Simulation summary

With r²SCAN+U, we obtain for FeInO3 in R3m a ΔH_f of -1.8 eV atom⁻¹. With r²SCAN, we obtain for Cu2C in R-3m a ΔH_f of 0.2 eV atom⁻¹. Calculations on CoAl2Si in Cmc21 with r²SCAN yield a ΔH_f of -0.3 eV atom⁻¹. With r²SCAN, we obtain for Mo3Ge2 in Cmme a ΔH_f of -0.1 eV atom⁻¹. With r²SCAN, we obtain for CaV4CoInSi in I4/mmm a ΔH_f of -0.2 eV atom⁻¹. With r²SCAN, we obtain for In2WO6 in C2/c (non-spin-polarized) a ΔH_f of -2.0 eV atom⁻¹. With r²SCAN, we obtain for ScHf2O6 in P-62m a ΔH_f of -3.4 eV atom⁻¹. With r²SCAN, we obtain for EuNi3N3 in Pmm2 a ΔH_f of -0.3 eV atom⁻¹. With r²SCAN, we obtain for Ni4Pd4CuCd in P4/mmm a ΔH_f of -0.1 eV atom⁻¹. With optB86b-vdW, we obtain for Mo4Sb2Te11 in R3 a ΔH_f of -0.1 eV atom⁻¹. With r²SCAN+U, we obtain for Mn2Os2O7 in I4122 a ΔH_f of -1.5 eV atom⁻¹. With r²SCAN, we obtain for Ti5C2S in P63/mmc a ΔH_f of -0.9 eV atom⁻¹. With r²SCAN+rVV10, we obtain for Fe3Zn3As4 in Pmc21 a ΔH_f of 0.0 eV atom⁻¹. Calculations on Ca3ScAlSb4 in Cc with r²SCAN yield a ΔH_f of -1.0 eV atom⁻¹. With r²SCAN+U, we obtain for BaCuFeF6 in P212121 a ΔH_f of -2.9 eV atom⁻¹. Calculations on LaV2Sb3O14 in R-3m (non-spin-polarized) with r²SCAN+U yield a ΔH_f of -2.1 eV atom⁻¹.